DFT results

1. GaCoIr$_{2}$ (I4/mmm), treated as non-magnetic: r²SCAN E$_{form}$ -0.1 eV per atom
2. MnSrSbO$_{6}$ (P312): r²SCAN E$_{form}$ -2.0 eV per atom
3. Ca3Sc4O8 (P4332): r²SCAN E$_{form}$ -3.4 eV per atom
4. ZrBiYO$_{4}$Se (R3m): r2SCAN+rVV10 E$_{form}$ -2.8 eV per atom
5. Nb$_{5}$Sc$_{4}$C$_{4}$N$_{5}$ (P-3m1): r²SCAN E$_{form}$ -1.4 eV per atom
6. NbTiC$_{2}$ (P4/mmm): GGA-PBEsol E$_{form}$ -0.8 eV per atom
7. SbSiTe3 (R-3): HSE E$_{form}$ -0.1 eV per atom
8. AlGe$_{8}$Sb (Imm2): r2SCAN+rVV10 E$_{form}$ 0.0 eV per atom
9. GaZnCuAgS$_{4}$ (I-4): r2SCAN+rVV10 E$_{form}$ -0.6 eV per atom
10. HgGeS (Cmc2$_{1}$): r2SCAN+rVV10 E$_{form}$ -0.1 eV per atom
11. Bi$_{3}$La$_{5}$O$_{8}$Se$_{4}$ (Amm2): HSE E$_{form}$ -2.4 eV per atom
12. AlMg$_{2}$NaSe$_{4}$ (Pmn2$_{1}$): r²SCAN E$_{form}$ -1.3 eV per atom
13. Ni$_{2}$SrKH$_{6}$ (Fm-3m): r²SCAN E$_{form}$ -0.3 eV per atom
14. Sc$_{2}$S$_{3}$ (P6$_{3}$/m): r²SCAN E$_{form}$ -2.1 eV per atom [experiment: Sc2S3 (Fddd): formation enthalpy = -1171.5 kJ/mol (298 K)]
15. InZn$_{2}$AsSe$_{2}$ (Imm2): r2SCAN+rVV10 E$_{form}$ -0.6 eV per atom
16. Tc$_{16}$Zr$_{4}$MgSc$_{3}$ (P3m1): r²SCAN E$_{form}$ -0.3 eV per atom
17. langbeinite K$_{2}$Mg$_{2}$S$_{3}$O$_{12}$: HSE E$_{form}$ -2.0 eV per atom
18. Al$_{5}$ScN$_{5}$ (P3m1): r²SCAN E$_{form}$ -1.5 eV per atom
19. In$_{2}$GeSe (I-42d): HSE E$_{form}$ -0.3 eV per atom
20. AlHf$_{2}$N MAX phase (P6$_{3}$/mmc): r²SCAN E$_{form}$ -1.2 eV per atom
21. SnSb4As3 (Pm): r²SCAN E$_{form}$ 0.0 eV per atom
22. Cd$_{17}$Sr$_{2}$ (R-3m): r²SCAN E$_{form}$ -0.2 eV per atom
23. TiGeAs (P4/nmm): GGA-PBEsol E$_{form}$ -0.6 eV per atom
24. Bi$_{3}$Ca$_{2}$Ba (Cmmm): rev-vdW-DF2 E$_{form}$ -0.4 eV per atom
25. Ca$_{2}$Na$_{2}$N (R-3m): r2SCAN+rVV10 E$_{form}$ -0.5 eV per atom
26. NbSbO5 (Cmcm): HSE E$_{form}$ -2.0 eV per atom
27. Cu$_{4}$B$_{9}$Se$_{9}$ (P-1): r²SCAN E$_{form}$ -0.2 eV per atom
28. MgGe3N4 (P212121): r2SCAN+rVV10 E$_{form}$ -0.4 eV per atom
29. NaTl-type ZnLi: r²SCAN E$_{form}$ -0.2 eV per atom
30. GaNi$_{8}$Co$_{7}$ (I4/mmm): r²SCAN E$_{form}$ 0.0 eV per atom
31. HfNiNa$_{2}$O$_{4}$ (P2/m): r2SCAN+U E$_{form}$ -2.5 eV per atom
32. La3Al5O12 (Ia-3d): HSE E$_{form}$ -3.3 eV per atom